Calculated properties

The band of the bend of CH bonded to two C and Hf (mixed with the C-C stretch of CH bonded to two C and Hf; the highest in wavenumber of 5 such; 2 modes per cell) at the reacting site after the step O-Hf(C5H5)(NMe2)(OH)* + H2O → O-Hf(C5H5)(OH)2* + HNMe2 (earlier: HfCp(NMe2)3 binds at O-H and loses NMe2 as HNMe2, then H2O replaces the grafted group's NMe2 with OH, releasing HNMe2) on (101) surface of α-cristobalite SiO₂ with 4.9 Q³ silanols/nm² (1.6 nm² cell) was studied in PBEsol (remark: not checked against measurements; the product may have lower forms), where its per-cell infrared absorption intensity for light polarized normal to the surface equals 0.7 km/mol. Within rev-vdW-DF2, the band of the twist of NH2 bonded to Hf and Si (mixed with the wag of NH2 bonded to Hf and Si; rock of CH3 bonded to N; one mode per cell) at the reacting site after the step N-H* + Hf(NMe2)4 → N-Hf(NMe2)3* + HNMe2 on β-Si3N4(10-10) with 4.5 NH2 and 4.5 NH per nm² (1.3 nm² cell) (remark: not checked against measurements; the product may have lower forms) is found to have a per-cell infrared absorption intensity for light polarized normal to the surface of 13 km/mol.